| Formula | Case | Method | Remark | Change in surface dipole moment per simulation cell upon adsorption (positive when its positive end faces outward) [e Å] | Zero-point vibrational energy correction to E_ads [eV] | Harmonic ΔS of adsorption at 250 °C and 1 bar [J/(mol K)] |
|---|---|---|---|---|---|---|
| methylated amorphous SiO2 (a model of SiOCH), with 2.8 Si-CH3 and 1.4 OH per nm², carrying the product of O-H* + Mo(NtBu)2(NMe2)2 → O-Mo(NtBu)2(NMe2)* + HNMe2 | H2 adsorbed, 1.45 nm² cell | r2SCAN+rVV10 | one patch of a glass that a learned potential made; the reference surface relaxed to a lower form; the slab may have a lower form | -0.01 | 0.06 | -76 |